Computed values

According to DFT-PBEsol, LaNpAu4Ge4 (space group Cmmm) (remark: doubtful: the cell and its end members may not have kept one structure) has a ΔH_mix relative to NpAu2Ge2 (I4/mmm) and LaAu2Ge2 (I4/mmm) of 144.9 meV/atom.